Calculated properties

When an O atom (neighbours Zn at 1.98 Å (which has 4 O), In at 2.13 Å (6 O), Ga at 2.18 Å (5 O), In at 2.20 Å (6 O)) in a-InGaZnO$_4$ model prepared by cooling at 3 K/ps (sample 1, generated by quenching, no defect introduced, smeared by 1 eV, energy axis anchored to the peak position measured for ZnO) is calculated with r2SCAN with a full core hole (remark: such values missed their lab check; a learned potential made the glass), the O K-edge absorption onset at a cross section of 0.25 Mb is 532.13 eV, the normalized first moment of the O K-edge XAS spectrum over 528–548 eV is 538.20 eV, the oxygen K-edge absorption peak energy (1st of 2 peaks) is 533.8 eV and the O K-edge absorption peak energy (2nd of 2 peaks) is 538.6 eV.